DFT results

crystal	case	functional	remark	shift in O 1s core ionisation energy relative to oxygen attached to 2 H in H2O gas [eV]
(-111)-oriented monoclinic ZrO2 after surface hydroxylation (4.5 × 10¹⁴ OH/cm² in bridging sites)	O atom (in C3H9NOZr; bonded to H and Zr, and to Zr of the surface) of the adsorbed product of the step (O)2Zr(NEtMe)2* + H2O → (O)2Zr(NEtMe)(OH)* + HNEtMe (earlier: Zr(NEtMe)4 binds at O-H and loses NEtMe as HNEtMe, then the grafted group loses NEtMe as HNEtMe to another O-H), coverage 0.75 per nm²	HSE06 ΔSCF on r2SCAN+rVV10 geometries	not checked against measurements; the product may have lower forms	-3.96